Calculated properties

[HSE] a Si vacancy near the interface of pseudomorphic Si0.5Ge0.5 on Si(001), 7.7 Å into the Si0.5Ge0.5 from interface 1, at a site bonded to 2 Ge + 2 Si (remark: one site in one model; this method missed its lab check): A_iso(29Si) of the atom with the highest spin population, q = -1 = -423.0 MHz
[r²SCAN] amorphous oxide of In and Zn in the atomic ratio 1:3, Zn atom (bonded to 4 O; 3.87 Å from the defect) at an O vacancy holding one H (charge +1; as H on metal; the missing O was bonded to 2 In and 2 Zn; nearest metals Zn at 1.8 Å, Zn at 2.3 Å, In at 2.5 Å, In at 2.6 Å and Zn at 2.8 Å) (remark: not checked against measurements; a learned potential made the glass; without the cell's charged background, about 0.2 eV higher per unit of positive charge; with the core hole its sign may differ): initial-state Zn 1s core-level shift (CLS) from the mean Zn binding energy in the defect-free film = 0.02 eV, change in the atom's initial-state Zn 1s binding energy on introducing the defect = -0.02 eV
[r²SCAN-D4/SMD//B3LYP-D4 with 12 explicit outer waters] proton-assisted ligand exchange of aqueous [MoOCl(OH)2(H2O)2] with Cl⁻ ([MoOCl(OH)2(H2O)2] + Cl⁻ + H⁺ ⇌ [MoOCl2(OH)(H2O)2] + H2O) (remark: not checked against measurements, and ωB97M-V/SMD's mean absolute error on binding constants is 1.8 log units): base-10 logarithm of the equilibrium constant at 25 °C = -2.0
[transition-state theory on optB88-vdW//r²SCAN+rVV10 (no better than guessing on published processes)] bare TiN(100) against amorphous SiO2 terminated by 4.1 OH per nm², initial uptake of bis(tert-butylimido)bis(dimethylamido)molybdenum after the inhibitor 3-hexyne (100 Pa; a full layer wherever it stays), P_prec = 10 Pa (remark: r2SCAN+rVV10 missed its lab check on sticking probabilities; first steps on ideal surfaces, not a film's selectivity; one patch of a glass that a learned potential made; the limits are for a further step that takes 1 s or no time; the slab has a lower form; this approach missed its lab check on selectivity; uptake on SiO2 may be too high; uptake on TiN(100) is rough): lower limit of log10 of the uptake rate on TiN(100) over that on SiO2 at 350 °C = -24.6, upper limit of the base-10 logarithm of the uptake rate on TiN(100) relative to SiO2 at 350 °C = -22.4
[ωB97M-V//ωB97X-D3(BJ)] gaseous Pd(acac)2, name: bis(acetylacetonato)palladium: change in cation energy upon geometry optimization from the neutral structure = -0.24 eV
[transition-state theory on rev-vdW-DF2//r²SCAN+rVV10] TiN(111) with a full monolayer of O at the next-layer N lattice sites and 1/3 ML H bonded to O, reaction OH* + EtOH → OEt* + H2O (EtOH = ethanol), in-plane cell area 0.93 nm², pressure of the gas 10 Pa (remark: this method missed its lab check on sticking probabilities): log10 of the net turnover frequency in s⁻¹ at 150 °C, neglecting competing reactions = -19.4, log10 of the net turnover frequency in s⁻¹ at 250 °C, neglecting competing reactions = -15.8, log10 of the net turnover frequency in s⁻¹ at 350 °C, neglecting competing reactions = -13.3, log10 of the net turnover frequency in s⁻¹ at 450 °C, neglecting competing reactions = -11.4
[r²SCAN+rVV10] Si0.5Ge0.5(100)-(2×1), with one H on each dimer atom, after adsorbing 19.6 O per nm², 1.23 nm² cell (remark: a rebuilt layer, which a real surface needn't reach; one random arrangement of the alloy): average Bader charge, before surface modification, on surface Si atoms that receive 3 added O = 0.29 e, Q_Bader (mean, after modification) of surface Si bonded to 3 added O = 2.59 e, mean interatomic distance prior to modification along the retained back-bonds to Ge and Si neighbours, for surface Si later bound to 3 newly introduced O = 2.383 Å, avg. length of intact Si–Ge/Si–Si back bonds, after modification, surface Si with 3 added O = 2.289 Å
[HSE] β-N4Si3 in #176, pair made of a Si-site vacancy and an interstitial O atom (V_Si–O_i), charge +3, spin 1/2, about C1 symmetry, nucleus: O with 2 N at 1.37 to 1.41 Å, part of the defect, 1.37 Å from the atom with the most spin: ¹⁷O isotropic hyperfine coupling constant = -0.07 MHz, anisotropic ¹⁷O hyperfine coupling constant b (A∥ = a + 2b) = -12.6 MHz, ¹⁷O quadrupole coupling constant = 17.5 MHz, EFG asymmetry parameter η = 0.65, Voronoi spin population of the atom = 0.053 electrons, p-orbital spin population in the atom's PAW sphere = 0.038 electrons
[transition-state theory on r²SCAN+rVV10] clean W(110), reaction ZrCp(NMe2)3 → C11H22N3Zr* + H* (by C-H scission; ZrCp(NMe2)3 = (cyclopentadienyl)tris(dimethylamido)zirconium) at a full inhibitor layer of aniline (bound by aniline → C6H6N* + ½ H2; 2.0 per nm²), less one molecule per cell,, in-plane cell area 1.48 nm², pressure of the gas 10 Pa (remark: not checked against measurements; with estimated vibrations): Arrhenius activation energy referenced to the adsorbed state at 250 °C = 0.25 eV, log10 of the prefactor of the reaction from the adsorbed state in s⁻¹ at 250 °C = 13.1, log10 of the first-order rate constant for reaction of the adsorbed species, in s⁻¹, at 250 °C = 10.7, log10(k_rev/s⁻¹) at 250 °C = 0.3, log10 γ (γ = reaction probability per collision) at 250 °C = 0.0
[transition-state theory on r²SCAN+rVV10] Cu2O(100) with a bridging OH density of 5.6 nm⁻², as a model of the native oxide on Cu, reaction O-[C3H9Si]* + HfCl4 → O-HfCl3* + [C3H9Si]Cl at a full inhibitor layer of (dimethylamino)trimethylsilane (bound by SiMe3(NMe2) + H* → SiC3H9* + C2H7N; 2.8 per nm²), less one molecule per cell,, in-plane cell area 1.43 nm², pressure of the gas 10 Pa (remark: not checked against measurements; with estimated vibrations): log10 of the net turnover frequency in s⁻¹ at 150 °C, neglecting competing reactions = -11.5, log10 of the net turnover frequency in s⁻¹ at 250 °C, neglecting competing reactions = -6.8, log10 of the net turnover frequency in s⁻¹ at 350 °C, neglecting competing reactions = -3.9
[HSE06-D3(BJ)//r²SCAN+rVV10] hydroxylated m-ZrO2(-111), bridging OH coverage 4.5 nm⁻², reaction O-[C3H9Si]* + Zr(NMe2)4 → O-Zr(NMe2)3* + [C3H9Si]NMe2 (Zr(NMe2)4 = tetrakis(dimethylamido)zirconium) at a full inhibitor layer of (dimethylamino)trimethylsilane (bound by SiMe3(NMe2) + H* → SiC3H9* + C2H7N; 3.0 per nm²), less one molecule per cell,, surface cell area 1.33 nm² (remark: not checked against measurements; the top may be a constrained point on the way into the layer): saddle-point energy relative to the isolated reactants = 0.28 eV
[r²SCAN + harmonic transition-state theory] AlMo3 in #223, interstitial H diffusion, tunneling neglected, 1 bar H2, assuming a dilute solution and no compound formation (remark: not checked against measurements): log₁₀ of the permeability Φ (atoms m⁻¹ s⁻¹) at 100 °C = 7.5, log₁₀ of the permeability Φ (atoms m⁻¹ s⁻¹) at 400 °C = 12.6, log₁₀ of the permeability Φ (atoms m⁻¹ s⁻¹) at 800 °C = 15.0